Compound & Symmetry & System & expt. & Theory & Remark & Result \\
\hline
HgAsAlSeTe3 & P1 & - & - & r²SCAN & - & computed electronic band gap 1.1 eV \\
ZnP2 & Pna2_1 & - & ZnP2 (phase not stated): formation enthalpy = -101.7 kJ/mol (298 K, relative to white phosphorus) & MS-PBEl & - & formation energy -0.2 eV per atom \\
CdSe & I4/m & - & - & CAM-B3LYP & - & frequency of the lowest Γ-point optical mode (negative values denote imaginary frequencies) 33.29 1/cm \\
NiAuTe & F-43m & - & - & r²SCAN & - & near-Fermi-level density of states (DOS, window half-width ≈ 0.2 eV) 0.498 states/eV per atom; Fermi-surface average of v_F 6.368 10⁵ m/s; direction-averaged Drude plasma frequency 5.383 eV; orientationally averaged ρλ figure of merit 11.28 10⁻¹⁶ Ω m² \\
MgZr4InC2 & P-6m2 & - & - & r²SCAN & - & a 3.345 Å; c 15.51 Å; crystal density 5.834 g/cm3; ⟨d_NN⟩ 2.538 Å \\
CsPbI3 & I4/mcm & - & - & r²SCAN & - & computed electronic band gap 1.8 eV \\
Zr2Te & P-3m1 & - & - & vdW-DF-cx & without LO-TO splitting & top zone-centre optical mode 249 1/cm \\
Ag4Pt2InAl & P-6m2 & - & - & r2SCAN+SOC & doubtful & near-Fermi-level density of states (DOS, window half-width ≈ 0.2 eV) 0.408 states/eV per atom \\
NaN3 & C2/m & - & NaN3 (R-3m): static permittivity = 6.4 & PBEsol & - & static dielectric constant κ 5 \\
Cd2GeSe4 & I-42m & - & - & r2SCAN+D3(BJ)-ATM & doubtful: it includes the strain energy of another functional's geometry & formation energy -0.6 eV per atom \\
HfRhPtPd & Pmmm & - & - & SevenNet-l3i5 (machine-learned potential) & - & frequency of the lowest Γ-point optical mode (negative values denote imaginary frequencies) 96.39 1/cm \\
ScGa3Al2 & P-3m1 & same cell size and shape as YGa3Al2 & - & r²SCAN & doubtful & direction-averaged Drude plasma frequency 4.566 eV; intraband plasma frequency ω_p (E ∥ ab) 5.012 eV; orientationally averaged ρλ figure of merit 22.43 10⁻¹⁶ Ω m²; c-axis resistivity–mean free path product 30.99 10⁻¹⁶ Ω m² \\
Sc2GeTe & P6_3/mmc & uniaxial strain ε = +1.2% along [11-20] & - & MACE-MPA-0 (machine-learned potential) & without LO-TO splitting & top zone-centre optical mode 245 1/cm \\
ordered TaAs0.5P1.5 & P1 & - & - & PET-OMAD-S (machine-learned potential) & - & arithmetic mean of the Voigt and Reuss shear moduli 99.78 GPa; Young's modulus E in the Hill approximation 246.3 GPa; Γ-point frequency of the computational cell's topmost phonon branch 386.3 1/cm; E_mix (ref. TaAs2 and TaP2, both C2/m) 8.518 meV/atom; Poisson's ratio from the Hill-averaged bulk and shear moduli 0.234; v_L (polycrystal) 5.624 km/s \\
NiZnAs & P4/nmm & - & - & PBEsol & - & formation energy -0.3 eV per atom \\
Sc3Ti3In2 & Amm2 & - & - & PET-OMat-S (machine-learned potential) & without LO-TO splitting & top zone-centre optical mode 250 1/cm \\
SnPb3Te4 & Pm-3m & - & - & rVV10+SOC & - & transverse sound velocity v_t of the polycrystalline aggregate 1.745 km/s; Θ_D (elastic) 176.2 K \\
CrAl2 & P6/mmm & - & - & MACE-MPA-0 (machine-learned potential) & - & atomic volume 14 Å^3/atom \\
MnCo2Sn3 & Cmmm & +1% biaxial strain in the (100) plane & - & PET-OMat-S (machine-learned potential) & without LO-TO splitting & top zone-centre optical mode 239 1/cm \\
ScZn2SbO6 & R3 & +3.6% uniaxial strain along [0001] & - & PBEsol & - & static dielectric constant κ 21 \\
Sr2RuAgN & P4/mmm & - & - & HSE06 & - & second-order elastic constant C33 338.8 GPa; second-order elastic constant C44 22.84 GPa; Poisson's ratio from the Hill-averaged bulk and shear moduli 0.267; v_L (polycrystal) 4.473 km/s; transverse sound velocity v_t of the polycrystalline aggregate 2.524 km/s; Θ_D (elastic) 296.0 K \\
Hf2N2Se & P-3m1 & - & - & r²SCAN & - & a 3.611 Å; c 6.631 Å; crystal density 10.29 g/cm3; ⟨d_NN⟩ 2.283 Å \\
ordered Sn0.5Ge0.5 & Pmna & - & - & r2SCAN+D3(BJ) & - & near-Fermi-level density of states (DOS, window half-width ≈ 0.2 eV) 0.068 states/eV per atom \\
Mg2InHf3Ir6 & Immm & - & - & PBEsol & - & B_0 208 GPa \\